## Ti2VMoC4 (space group R3m)
HISS results
density of states within about 0.4 eV of the Fermi level: 0.327 states/eV per atom

## A15 Nb3Pt (space group Pm-3n), Al_Nb defect, sublattice concentration 1/24
GGA-PBEsol results
density of states within about 0.4 eV of the Fermi level: 0.989 states/eV per atom